First-principles data

* zircon-type HfSiO₄, V(Si), spin-1/2 center with charge -1 and roughly C1 symmetry: PBEsol on HSE06 geometries net unpaired spin on all hafnium atoms combined 0.01 electrons, net unpaired spin on all oxygen atoms combined 0.99 electrons, net unpaired spin on all silicon atoms combined 0.00 electrons
* initially bare amorphous InGaZnO4, after replacing 0.9 O per nm² by 2 Br each, 1.16 nm² cell: rev-vdW-DF2//r2SCAN+rVV10 (remark: one patch of a glass that a learned potential made) surface-modification-induced change in vacuum level relative to the electrostatic potential at the slab center 0.07 eV
* Si₂H₆ adsorbed on W(110)-(2×1)-O with 0.5 ML O in threefold hollows, intact molecule, surface coverage 0.88 nm^-2: rev-vdW-DF2 (remark: at best metastable, as a reacted form is lower in r2SCAN+rVV10) shortest bond length between an H atom of the adsorbate and an W atom of the surface 1.98 angstrom
* [CrF₂(H₂O)₄]⁺ + F⁻ ⇌ [CrF₃(H₂O)₃] + H₂O in water: LC-ωPBE-D3(BJ)/SMD//B3LYP-D4 with no outer waters (remark: the same calculation in ωB97M-V/SMD missed its lab check; the method's mean absolute error on like measurements is 8.8 log units; a structure keeps a stray imaginary mode) decadic logarithm of the complexation constant at 25 °C 16.4
* V2GaC (P63/mmc), (10-10) top surface, current in that plane and perpendicular to [-12-10], single crystal with fully diffuse surfaces: r2SCAN + a Boltzmann size-effect model (remark: not checked against measurements; its bulk resistivity comes from a calculation that missed its lab check) 295 K resistivity of a 5 nm-thick film 62.1 μΩ-cm, 295 K resistivity of a 10 nm-thick film 52.3 μΩ-cm, 295 K resistivity of a 20 nm-thick film 47.1 μΩ-cm
* thermal ALD of CoAl on Al/Co-terminated CoAl(110) from Co(CO)3(NO), then AlH3(N(CH3)3), doses: 10 Pa for 2 s then 100 Pa for 10 s, with 5 s purges: a mean-field microkinetic model on r2SCAN+rVV10//rev-vdW-DF2 (worse than guessing on published processes) (remark: this model missed its lab check; growth from the precursor alone may be false; the model has no sink for the precursor's carbon, so any that stays limits growth; saturation is unsure, as dense layers rebuild the surface; the slab's lower magnetic state isn't used; the cycles deposit an excess of the co-reactant's metal, with solid Al2O3 favoured; the co-reactant alone keeps depositing its own metal) net Al atom uptake per ALD cycle at 300 °C 1500 atoms/nm², net Co atom uptake per ALD cycle at 300 °C 0.00 atoms/nm², net Al atom uptake per ALD cycle at 400 °C 360000 atoms/nm², net Co atom uptake per ALD cycle at 400 °C 0.044 atoms/nm²
* reaction Mo(C6H6)* → Mo(cyclo[CCHCHCHCHCH])* + H* on Mo(110): harmonic transition-state theory on rev-vdW-DF2 (remark: this method missed its lab check on barriers) 200 °C forward rate constant, log10(k/s⁻¹) 5.3, 300 °C forward rate constant, log10(k/s⁻¹) 6.7, 400 °C forward rate constant, log10(k/s⁻¹) 7.8, log₁₀(k_−1/s⁻¹), reverse step, per site with θ = 1 for each reacting adsorbate, T = 300 °C 2.5
* [Cu(OH)₃(H₂O)]⁻ anion in water, square planar, doublet: ωB97M-V/SMD//B3LYP-D4 with no outer waters E(HOMO) -8.860 eV, E_LUMO (possibly a diffuse state) 0.600 eV, ΔE_solv (continuum model) -347.3 kJ/mol, dipole moment in the center-of-mass frame 5.60 D
* dissociation of Mo(NH₂)Br₃* into MoBr₃* and NH₂* on Mo/N-terminated β-Mo₂N(001): optB88-vdW//rev-vdW-DF2 (remark: the same calculation in rev-vdW-DF2 missed its lab check; a reactant or product has no intact minimum; further bonds break past the saddle) Ea from the adsorbed reactant 0.99 eV
* Ga-Zn-O in the amorphous phase (Ga:Zn at. ratio 5:1), O atom (neighbours Ga at 1.91 Å (which has 5 O), Ga at 1.92 Å (5 O), Zn at 2.02 Å (5 O); 2.94 Å from the defect) at an O vacancy (charge 0; the missing O was bonded to 2 Ga and 2 Zn; nearest metals Ga at 1.5 Å, Ga at 1.7 Å, Zn at 2.5 Å, Zn at 2.6 Å and Ga at 3.3 Å): HSE06 ΔSCF on r2SCAN geometries (remark: not checked against measurements; a learned potential made the glass) O 1s BE shift vs. mean O BE of the defect-free film -0.54 eV
* (O₂)_i in a-GaZnO (Ga:Zn = 1:5), at a site beside a void where it rests at charge 0 as a triplet O2 molecule, with O bonded to Zn at 2.44 Å, and O bonded to Zn at 2.40 Å: HSE06 (relaxed in HSE06) (remark: a learned potential made the glass; not checked against measurements, and a related check on crystals missed; one site in one model) transition level ε(-2/0) measured down from the CBM 1.00 eV
* an N vacancy near the interface of Si3N4 on the polar faces of GaN, 5.3 Å into the amorphous Si3N4 from interface 2, the N face, (000-1), of GaN against Si3N4, at a site bonded to 3 Si: hybrid DFT (HSE06) (remark: one site in one model; includes a wider rearrangement of the stack; the defect moves or rebonds away from this site; this method missed its lab check) defect effective U parameter centered on charge state +1 1.00 eV, defect effective U parameter centered on charge state 0 0.46 eV
* gaseous Co(tmeda)⁺, triplet, cation of: (tetramethylethylenediamine)cobalt: ωB97X-D3(BJ) zero-point vibrational energy (ZPVE) 6.212 eV
* (2×1)-reconstructed Si(100) surface with each dimer atom capped by one Cl, F atom (bonded to Si of the surface; F-surface Si 1.65 Å) of reacted NF3 (split into N (on Si) and 3 × F (on Si)), θ = 0.85 nm⁻²: r2SCAN ΔSCF on r2SCAN+rVV10 geometries (remark: other products may be lower) F 1s binding energy (referenced to the vacuum level of the adsorbate-free surface, calibrated to one measured line) 691.37 eV
* O-vacancy defect near the interface between GeO₂ and Ge(001), 0.6 Å into the amorphous GeO2 from interface 1, total charge +1, reaction: among the atoms of Ge-H-Ge, a step that breaks Ge-H and forms Ge-Ge and O-H: hybrid DFT (HSE06) (remark: one path at one site in one model; an end point may not be fully relaxed; may include a change elsewhere in the stack; the path dips below its end; the products have a lower arrangement; not checked against measurements) ΔE = E_final − E_initial 0.27 eV
* gas-phase reaction Hdmpd → dmpd + H, Hdmpd: 2,4-dimethyl-1,3-pentadiene, dmpd: 2,4-dimethylpentadienyl: r2SCAN-D4//PBE0-D3(BJ) (remark: not checked against measurements) ΔHr(T = 298 K) 322.0 kJ/mol